First-principles data

With HSE, we obtain for a C dangling bond (backed by three Si) with added F near the interface of SiO2 on the polar faces of 4H-SiC (model 3) (0.9 Å into the 4H-SiC from interface 2, the C face, (000-1), of 4H-SiC against SiO2) (remark: one site in one model) a length of the F atom's shortest bond, to C (charge state 0) of 1.422 Å.

Calculations on the gas-phase dissociation ScCl3(NMe3)⁺ (in loosely held pieces) → ScCl3⁺ + NMe3 with ωB97M-V//ωB97X-D3(BJ) (remark: not checked against measurements) yield a dissociation energy at 0 K of 3.56 eV.

With HSE06 on r²SCAN+rVV10 geometries, we obtain for antipolar orthorhombic (Pbca) ZrO2 with uncompensated vacancies on 3.12% of the O sites (clamped to the polar phase's (001) plane at -2% biaxial strain, in its own lowest orientation, Zr32O62 cell) (remark: not checked against measurements) a highest filled level relative to the polar Pca21 film's (aligned at the anions) of 0.14 eV and a lowest empty level relative to the polar Pca21 film's (aligned at the anions) of -0.26 eV.

With r²SCAN with semicore states, we obtain for a Zn atom (bonded to 4 O at 1.94 to 2.17 Å) in amorphous phase of In-Ga-Zn-O with 1:4:1 cation stoichiometry (defect-free, quenched sample 4) (remark: such values missed their lab check; a learned potential made the glass) a quadrupole coupling C_Q of ⁶⁷Zn of 21.7 MHz.

With r²SCAN + transition-state theory with a kT/h prefactor, we obtain for a regular Ga–O bond near the a-SiO2/β-Ga2O3(-201) interface (0.0 Å into the β-Ga2O3 from interface 1, total charge 0, reaction: Ga-O + HF → Ga-F + H-O) (remark: one path at one site in one model; a route with other bond changes is lower; may include a change elsewhere in the stack; not checked against measurements) a log10 of the zero-point-corrected forward rate per second (at 125 °C) of -0.1, a log10 of the zero-point-corrected forward rate per second (at 400 °C) of 5.4, a log10 of the zero-point-corrected reverse rate per second (at 125 °C) of 1.4 and a log10 of the zero-point-corrected reverse rate per second (at 400 °C) of 6.4.

Calculations on C_Si at the coincidence interface of tetragonal MoSi2(110) with elemental Ti(0001) (one solute atom per 0.71 nm², matched at 4:9 surface cells, rotated by 0.1°, Ti strained by 2.8% and 2.5%) with r²SCAN (remark: not checked against measurements; an idealized interface, with no sites tried inside the Ti; a lower structure may exist; a lower, rearranged form isn't counted; the conductor would break within itself first) yield a free-surface segregation energy from a substitutional site in bulk MoSi2 (negative if bound) (solute on the MoSi2 fracture surface) of -1.55 eV.

With r²SCAN+rVV10, we obtain for B2H6 adsorbed on an α-cristobalite SiO2(101) slab carrying 4.9 F per nm² (coverage 0.61 per nm², intact) a net Bader charge on the adsorbate of 0.02 e and a vacuum level shift on adsorption of -0.05 eV.

With ωB97M-V//r²SCAN+rVV10, we obtain for the reaction Ca* + 2 F* + H2(g) → Ca vacancy + CaHF(g) + HF(g) at a top Ca atom (originally bonded to 7 F) on (111)-oriented CaF2 surface (1.52 nm² cell) (remark: r2SCAN+rVV10 missed its lab check on which materials etch) an overall reaction energy per atom removed of 8.76 eV.